First-principles data

monoclinic ordered Mg0.25Cd0.25Zn0.5S [Cm, monoclinic] by GGA-PBEsol => volume per atom 21.4 Å3/atom
monoclinic MnBaAs2O8 [C2/m, monoclinic] by r²SCAN (remark: not the ground state) => largest atomic spin magnetic moment 2.595 μB
Na3AsSe3 [R3c], Ge substituting for As, 1 in 4 by r²SCAN => total magnetic moment per cell 0.999 μB, largest atomic spin magnetic moment 0.224 μB
orthorhombic Al3RhSc2YSi2 [Amm2, orthorhombic], neutral Rh-site vacancy (VRh), 36-atom simulation cell by GGA-PBEsol => DOS within ~0.4 eV of E_F 0.401 states/eV per atom
Ni6CuAgSnPb11 [Pm] by SevenNet-0 (machine-learned potential) => bulk elastic modulus 67 GPa
triclinic Au3Ba4 [P-1, triclinic], La substitutional on Ba (LaBa) (5-fold site), sublattice concentration 1/20 by r²SCAN => DOS within ~0.4 eV of E_F 0.746 states/eV per atom
monoclinic In4NP2As [Cm, monoclinic] by PET-MAD-S 1.6 (machine-learned potential) => Debye temperature derived from elastic moduli 286.4 K
Na3H2I, thin (100)-oriented layer, ca. 9 Å thick, in the ordered crystal's own setting, outermost Na sites occupied by K by DFT-LDA => EA 1.16 eV
ZrNbW4 [F-43m], Hf substituting for Zr, 1 in 4 by SCAN => DOS within ~0.4 eV of E_F 0.552 states/eV per atom
monoclinic Ca4H6BrCl [C2/m, monoclinic] by GGA-PBEsol => static dielectric constant 13.7
orthorhombic V5Si [Cmmm, orthorhombic], (1 0 0) surface plane, 8.1 Å thick by GGA-PBEsol => work function φ 4.89 eV
monoclinic ordered Sn0.5Si0.5O2 [Cc, monoclinic] by r²SCAN => density 3.578 g/cm3, avg. NN distance r_NN 1.670 Å, unit-cell parameter a 9.659 Å, cell length b 5.031 Å, unit cell dimension c 8.879 Å, β (conventional cell) 114.9 °
CsPdBr3 [C2/c], (110) surface, 12.7 Å film by GGA-PBEsol => ionization potential 5.16 eV
orthorhombic Au2SrSiSe4 [I222, orthorhombic] by PET-OMAD-S (machine-learned potential) (remark: doubtful: it relaxed to a cell whose proportions differ from the given one's by over 8%) => volume per atom 25.2 Å3/atom
ZnFePO5 [P-1], neutral Fe vacancy (site 2 of 2), 32-atom cell by r²SCAN+rVV10 => total magnetic moment per cell 4 μB, largest atomic spin magnetic moment 3.265 μB
orthorhombic Pu [Fddd, orthorhombic], (0 1 0) surface plane, 4.1 Å thick by r²SCAN+SOC (remark: doubtful: it includes the strain energy of another functional's geometry) => E_surf 1.93 J m⁻²
B20 MnSi, (0 0 1) surface plane, 8.9 Å thick by GGA-PBEsol => net magnetization 0.76 μB/atom
monoclinic Cu3Pd2Y2 [C2/m, monoclinic], (1 0 0) surface plane, 4.4 Å thick by r²SCAN => DOS within ~0.2 eV of E_F 0.443 states/eV per atom
orthorhombic IrBa [Pnma, orthorhombic] by optB88-vdW => DOS within ~0.4 eV of E_F 0.578 states/eV per atom
In2Al2NAs3 [Amm2], Cd substituting for In (next to 2 As and 2 N), 12.5% Cd by SOGGA => DOS within ~0.4 eV of E_F 0.258 states/eV per atom
orthorhombic VZr2Hf4Sb2 [Amm2, orthorhombic] by WC (remark: doubtful: it includes the strain energy of another functional's geometry) => E_f -0.35 eV per atom
Cu2InSn [Pmc21] by r²SCAN => bulk elastic modulus 84 GPa
Bi2Si3O9 [P63/m], S substituting for O (next to 2 Si), 1 in 18 by GGA-PBEsol => substitutional energy 3.94 eV
tetragonal AlLiSe2 [I-42d, tetragonal] by r²SCAN => average electron effective mass 0.40 m₀
tetragonal ZnBaSe2 [P42/m, tetragonal], Ga substitutional on Zn (GaZn), sublattice concentration 1/8 by r²SCAN => total magnetic moment per cell 1 μB, largest atomic spin magnetic moment 0.223 μB
tetragonal ordered Sr0.25Ca0.75Au [P4/mmm, tetragonal], neutral interstitial H atom (H_i), supercell size: 32 atoms, reference: pure elements by PET-OMat-S (machine-learned potential) => ΔE_f -0.03 eV
monoclinic ordered In0.75Ga0.25As0.625Sb0.375 [Cm, monoclinic], P substitutional on Sb (PSb) (site 2 of 3), sublattice concentration 1/6 by DFT-LDA => calculated HOMO-LUMO gap 0.000 eV
orthorhombic ordered GaP0.75Sb0.25 [Amm2, orthorhombic] by PBEsol+D3(BJ) => calculated HOMO-LUMO gap 0.133 eV
orthorhombic Al4Pt2TaTi [Pmm2, orthorhombic], neutral Pt-site vacancy (VPt) (next to 6 Al, 2 Pt, 2 Ta and 2 Ti), 32-atom simulation cell by r²SCAN => average outward relaxation of the first-neighbor shell around the defect -0.009 Å, max. displacement of host atoms 0.107 Å
CuPt-ordered GaP0.5As0.5 [R3m, rhombohedral], (11-20) surface plane, 3.9 Å thick by r²SCAN => avg. NN distance r_NN 2.318 Å, film thickness t from the outermost nuclear positions 2.560 Å, separation of the closest pair of atoms 2.281 Å
tetragonal CrTa2 [I4/mmm, tetragonal] by GGA-PBEsol => DOS within ~0.2 eV of E_F 1.138 states/eV per atom, average electron speed at the Fermi level 3.915 10⁵ m/s, Voigt–Reuss–Hill shear modulus 46.39 GPa, Young's modulus (Voigt–Reuss–Hill average) 130.2 GPa, C11 347.1 GPa, C12 155.9 GPa
Pd2InGa [P4/mmm], Si substituting for In, 1 in 8 by GGA-PBEsol => DOS within ~0.4 eV of E_F 0.330 states/eV per atom